Simulation summary

| crystal | case | theory | remark | surface energy per unit area (mean of both faces, relative to the crystal and free NH3 at 0 K) [J/m^2] | formation energy relative to monoclinic P21/c bulk and gas-phase NH₃ at 0 K [meV per cation] |
|---|---|---|---|---|---|
| a free-standing (100) film of 6 cation layers cut from antipolar orthorhombic (Pbca) HfO2 | indexed on a 10.0 × 5.2 × 5.0 Å cell, with 2 NH3 taken up on each face per 26 Å² cell | r²SCAN on r²SCAN+rVV10 geometries | not checked against measurements | 0.5 | 193.4 |